Computed values

NbVInC in P-3m1, wavelength: 633, thickness: 10
functional: GGA-PBEsol
volume-normalized absorption cross-section of a small spherical particle in water, averaged over λ = 400–700 nm: 11.3 μm² per μm³
volume-normalized absorption cross-section of a small spherical particle in water, averaged over λ = 700–1350 nm: 5.0 μm² per μm³
⟨ε2^inter⟩ (λ = 800–2500 nm): 30.2

Pt5B2 in C2/c, wavelength: 633, thickness: 10
functional: GGA-PBEsol
volume-normalized absorption cross-section of a small spherical particle in water, averaged over λ = 400–700 nm: 17.3 μm² per μm³
volume-normalized absorption cross-section of a small spherical particle in water, averaged over λ = 700–1350 nm: 5.7 μm² per μm³
⟨ε2^inter⟩ (λ = 800–2500 nm): 32.9

TiCuIn in Cmcm
functional: r²SCAN
volume-normalized absorption cross-section of a small spherical particle in water, averaged over λ = 400–700 nm: 14.5 μm² per μm³

Y4Pd3Al16 in P4/mmm, wavelength: 633, thickness: 10
functional: GGA-PBEsol
volume-normalized absorption cross-section of a small spherical particle in water, averaged over λ = 400–700 nm: 10.6 μm² per μm³
volume-normalized absorption cross-section of a small spherical particle in water, averaged over λ = 700–1350 nm: 3.8 μm² per μm³
⟨ε2^inter⟩ (λ = 800–2500 nm): 35.6

Pt2InGa in Pmmn, wavelength: 1200, thickness: 10
functional: r²SCAN
volume-normalized absorption cross-section of a small spherical particle in water, averaged over λ = 400–700 nm: 15.7 μm² per μm³
volume-normalized absorption cross-section of a small spherical particle in water, averaged over λ = 700–1350 nm: 7.1 μm² per μm³
⟨ε2^inter⟩ (λ = 800–2500 nm): 20.4

Y10In3Bi3 in P-62m, wavelength: 633, thickness: 10
functional: GGA-PBEsol
volume-normalized absorption cross-section of a small spherical particle in water, averaged over λ = 400–700 nm: 17.6 μm² per μm³
volume-normalized absorption cross-section of a small spherical particle in water, averaged over λ = 700–1350 nm: 5.3 μm² per μm³
⟨ε2^inter⟩ (λ = 800–2500 nm): 26.7

antiperovskite Ca3GeN, wavelength: 633, thickness: 10
functional: GGA-PBEsol
volume-normalized absorption cross-section of a small spherical particle in water, averaged over λ = 400–700 nm: 7.9 μm² per μm³
volume-normalized absorption cross-section of a small spherical particle in water, averaged over λ = 700–1350 nm: 16.63 μm² per μm³
⟨ε2^inter⟩ (λ = 800–2500 nm): 11.6

Y3IrGa3 in Cmcm, wavelength: 633, thickness: 10
functional: r²SCAN
volume-normalized absorption cross-section of a small spherical particle in water, averaged over λ = 400–700 nm: 21.1 μm² per μm³
volume-normalized absorption cross-section of a small spherical particle in water, averaged over λ = 700–1350 nm: 5.7 μm² per μm³
⟨ε2^inter⟩ (λ = 800–2500 nm): 36.1

Sc6Se5S in C2/m
functional: r²SCAN
volume-normalized absorption cross-section of a small spherical particle in water, averaged over λ = 400–700 nm: 30.4 μm² per μm³

TmIr3Ge7 in R-3c
functional: r²SCAN
volume-normalized absorption cross-section of a small spherical particle in water, averaged over λ = 400–700 nm: 7.3 μm² per μm³

Hf4C3 in C2/m, wavelength: 633, thickness: 10
functional: r²SCAN
volume-normalized absorption cross-section of a small spherical particle in water, averaged over λ = 400–700 nm: 15.2 μm² per μm³
volume-normalized absorption cross-section of a small spherical particle in water, averaged over λ = 700–1350 nm: 7.0 μm² per μm³
⟨ε2^inter⟩ (λ = 800–2500 nm): 21.4

TiVC2 in R-3m, wavelength: 633, thickness: 10
functional: GGA-PBEsol
volume-normalized absorption cross-section of a small spherical particle in water, averaged over λ = 400–700 nm: 9.1 μm² per μm³
volume-normalized absorption cross-section of a small spherical particle in water, averaged over λ = 700–1350 nm: 6.9 μm² per μm³
⟨ε2^inter⟩ (λ = 800–2500 nm): 19.6